crystal	space group	system	method	remark	result
CoCp2 adsorbed on bare Cu2O(111)	-	coverage 0.81 × 10¹⁴ cm⁻², molecular state	r²SCAN+rVV10	partly dissociated, with a bond stretched by over 18%; a dense layer's value rather than a lone molecule's; the surface is metastable, as it has a lower form	deformation energy of the substrate 0.79 eV; adsorbate contribution to the deformation energy 2.91 eV; adsorbate-surface interaction energy E_int at the adsorbed geometry -5.65 eV; non-local van der Waals contribution to the adsorption energy -0.72 eV
HfSiO4	I41/amd	vanadium (V, which isn't a vacancy) on Si's site, with the pure elements as reservoirs	rev-vdW-DF2 with HSE06 band edges	not checked against measurements	formation energy (E_F = E_g/2) 2.32 eV; defect charge state q (E_F at midgap) 1 e
adsorbed Ir(CO)3 on Ir(100)	-	-	r²SCAN+rVV10//rev-vdW-DF2	the same calculation in rev-vdW-DF2 missed its lab check	formation energy referenced to solid Ir and gas-phase CH4, H2O and H2 3.26 eV
bulk SiGe (F-43m) in which 1.56% of the germanium sites are occupied by beryllium (impurity density 3.7×10²⁰ cm⁻³)	-	ordered-alloy model without spin-orbit coupling, periodic arrangement of neutral dopant atoms, undoped bulk r2SCAN cell dimensions	TASK on r²SCAN geometries	not checked against measurements	band velocity at the Fermi surface normalized to the undoped band's (corrected for the dopant array's band folding) 0.97; spectral weight retained by the unfolded band at E_F 76 %; Be contribution to the band at the Fermi level 3.9 %; Fermi-surface band character from the original atom on the dopant site, before substitution 1.0 %